Calculated properties

- As4NbSe4Ta3 (Pm, #6): r2SCAN meta-GGA (remark: without LO-TO splitting) highest zone-center phonon 290 cm-1
- Sr2CN2F2 (P-3m1), +0.5% uniaxial strain along [1-100]: optPBE-vdW (remark: without LO-TO splitting) highest zone-center phonon 2071 cm-1
- TiHfNbIr (F-43m): SevenNet-0 (machine-learned potential) (remark: without LO-TO splitting) highest zone-center phonon 160 cm-1
- CHf4N3 (Amm2, #38): SevenNet-l3i5 (machine-learned potential) (remark: without LO-TO splitting) highest zone-center phonon 674 cm-1